compound & symmetry & case & theory & result \\
\hline
TiNbRh$_2$Cu & Ama2 & - & MACE-MPA-0 (machine-learned potential) & wavenumber of the lowest-lying optical phonon at the Brillouin zone centre (negative if imaginary) -40.20 cm-1 \\
Li$_2$PbF$_6$ & P$\bar{3}$1m & - & PBEsol+SOC & calculated E$_{gap}$ 3.05 eV \\
Eu$_3$SnZnTe$_5$ & R3m & - & r2SCAN meta-GGA & volume per atom 32.4 Å³ per atom \\
ordered W$_{0.25}$Mo$_{0.75}$S$_{0.5}$Se$_{1.5}$ & P3m1 & - & rev-vdW-DF2 & median ħω of optical transitions 3.652 eV \\
C$_{10}$H$_{16}$N$_2$O$_3$Se$_4$ & C2/c & - & r2SCAN+D3(BJ) & wavenumber of the lowest-lying optical phonon at the Brillouin zone centre (negative if imaginary) 13.58 cm-1 \\
SnPb$_4$Se$_5$ & R$\bar{3}$m & uniaxial strain ε = +1.2% along [1$\bar{1}$00] & GFN1-xTB (tight binding) & volume per atom 25.2 Å³ per atom \\
Cu2In2S3Te & C2 & at 1 GPa & HSE06 hybrid DFT & unit-cell parameter a 12.79 angstrom; b-axis lattice constant 5.700 angstrom; cell parameter along the c axis 5.682 angstrom; calculated density 5.202 g/cm^3; mean nearest-neighbour distance 2.400 angstrom; minimum first-shell coordination distance d$_{min}$ of In 2.478 angstrom \\
YSc4GaN6 & P3m1 & - & HSE06 hybrid DFT & volume per atom 11.5 Å³ per atom \\